Simulation summary

Bi5Sb3S12 in Pm by HSE06+D3 -> average nearest-neighbor distance around Sb (CN = 3) 2.577 Å, average nearest-neighbor distance around Bi (CN = 3) 2.651 Å
In5Ga2AsSb6 in Cm, neutral Ga vacancy (next to 1 As and 3 Sb), 42-atom cell, from the pure elements by r²SCAN (remark: doubtful) -> defect formation energy 2.84 eV
monoclinic Ga₂Al₃BAs₆ in Pm, No. 6, In at the Ga position (In_Ga) (site 2 of 2), 1 out of 4 by GGA-PBEsol -> substitution energy 0.44 eV
tetragonal Ca₈N₄Se in I4̄m2, No. 119, neutral Se interstitial (Seᵢ), 26-atom supercell by GGA-PBEsol -> calculated energy gap between occupied and unoccupied states 0.000 eV
L12 VRh₃, (311)-oriented surface, film 4.5 angstroms in thickness by HSE -> vacuum work function 4.86 eV
trigonal SrAu₂AgZn₂ in P3̄m1, No. 164 by GGA-PBEsol -> calculated bandgap energy 0.00 eV
hexagonal WAl₅ in P6₃22, No. 182, Hg at the Al position (Hg_Al) (site 1 of 3), 1 out of 30 by PET-OMat-S (machine-learned potential) -> substitution energy 1.87 eV
vacancy-ordered double perovskite Rb₂ZrCl₆ in Fm3̄m, No. 225, (111)-oriented surface, film 11.7 angstroms in thickness by DFT-LDA -> E_vac − E_VBM 7.02 eV
rhombohedral Co₂AgCu in R3̄m, No. 166, (112̄0)-oriented surface, film 3.9 angstroms in thickness by r²SCAN -> magnetic moment 0.96 μ_B/atom
orthorhombic CeIrSb in Pnma, No. 62, (010)-oriented surface, film 6.8 angstroms in thickness by GGA-PBEsol -> electron affinity (EA) 3.61 eV
cubic Sc₂Ru₆B in Fm3̄m, No. 225 by GGA-PBEsol -> ΔE_f -0.21 eV per atom
MnRhAs in P63mc, neutral As-on-Mn antisite, 36-atom cell by r²SCAN -> average outward displacement of the defect's nearest neighbors 0.030 Å, maximum atomic displacement in the host lattice 0.126 Å
orthorhombic CaAgBi in Cmc2₁, No. 36 by r²SCAN -> lattice parameter a 4.850 Å, b-axis lattice constant 8.401 Å, length of lattice vector c 7.834 Å
Ti4IrCo in P4/mmm, (110) surface, 8.5 Å film by GGA-PBEsol -> vacuum work function 4.12 eV
CsNpCuS3 in Cmcm by DFT-LDA -> calculated bandgap energy 0.00 eV
tetragonal MgCd₂Hg₂S₅ in I4̄m2, No. 119, (100)-oriented surface, film 8.3 angstroms in thickness by HSE -> electron affinity (EA) 4.16 eV
tetragonal NiAlNO in P4/nmm, No. 129, (101)-oriented surface, film 15.6 angstroms in thickness by HSE (remark: doubtful: it includes the strain energy of another functional's geometry) -> γ_surf 0.39 J/m²
hexagonal Y₃MnAl₃Si₂ in P6̄2m, No. 189, (101̄0)-oriented surface, film 11.8 angstroms in thickness by r²SCAN (remark: not the ground state) -> electronic density of states near the Fermi level (within about 0.2 eV) 0.399 states/eV per atom, spin polarization near the Fermi level -47.21 %, largest atomic spin magnetic moment 3.068 μB
cubic BePb₃S₄ in P4̄3m, No. 215 by GGA-PBEsol -> ΔE_f -0.38 eV per atom
tetragonal CdHg₂S₃ in I4̄m2, No. 119, (100)-oriented surface, film 4.1 angstroms in thickness by GW (G0W0@r²SCAN) -> calculated bandgap energy 3.30 eV
CsCrSe2 in R-3m, (11-20) surface, 9.6 Å film by MACE-MPA-0 (machine-learned potential) -> γ_surf 0.27 J/m²
monoclinic ScHf₅N₆ in C2/m, No. 12, neutral Sc-on-Hf antisite defect (Sc_Hf) (site 2 of 3), pure-element reservoirs, 36-atom supercell by GGA-PBEsol -> defect formation energy -0.79 eV
monoclinic Sc₂Au₆In in C2/m, No. 12, (100)-oriented surface, film 8.7 angstroms in thickness by GGA-PBEsol -> calculated bandgap energy 0.00 eV
tetragonal Zr₄NbGa₃ in I4/mcm, No. 140 by HSE -> calculated bandgap energy 0.00 eV
triclinic Rb₆Zr₃S₂F₁₆ in P1, No. 1, dopants on mutually distant sites by r²SCANh -> calculated largest gap near E_F 3.353 eV, calculated energy gap between occupied and unoccupied states 3.353 eV
AuInTe4 in P-1 by GGA-PBEsol -> Θ_D (elastic) 167.8 K
YScSe2 in P-3m1, neutral Sc-on-Y antisite, 36-atom cell by GGA-PBEsol -> electronic density of states near the Fermi level (within about 0.4 eV) 0.649 states/eV per atom
serrabrancaite (H₂MnPO₅), S at the O position (S_O) (next to 1 P), 1 out of 20 by HSE (remark: not the ground state) -> calculated largest gap near E_F 2.435 eV, calculated energy gap between occupied and unoccupied states 2.435 eV, net spin magnetic moment per cell 16 μB, largest atomic spin magnetic moment 3.581 μB
hexagonal ZnMoN₂ in P6₃/mmc, No. 194, (112̄0)-oriented surface, film 7.2 angstroms in thickness by DFT-LDA -> calculated bandgap energy 0.00 eV
tetragonal Hf₂Nb₂Zn in I4/mmm, No. 139 by PET-OMAD-S (machine-learned potential) (remark: without LO-TO splitting) -> highest Γ-point phonon frequency 204 cm-1
tetragonal Y₄ZrN₅ in I4/m, No. 87, neutral Y vacancy (V_Y), 30-atom supercell by optB88-vdW -> electronic density of states near the Fermi level (within about 0.4 eV) 0.048 states/eV per atom
trigonal Cs₂TaBr₆ in P3̄m1, No. 164 by WC -> atomic volume 32.8 Å³ per atom